Compound	Functional	Remark	Ni–S bond length to the nearest neighbor (q = +1) [angstrom]	Atomic charge of Ni by Bader partitioning, total charge +1 [e]	H–S bond length to the nearest neighbor (q = +1) [angstrom]	Height of the H atom above the outermost atomic plane (q = +1) [angstrom]	Atomic charge of H by Bader partitioning, total charge +1 [e]	Total magnetic moment (spin only) in charge state 0 [μ_B]
complex of Ni_Mo and a nearby H adatom in unsupported monolayer 2H-MoS₂	DFT-HSE06	such sites, shapes and spins missed their lab check	2.20	0.52	1.35	1.18	0.03	1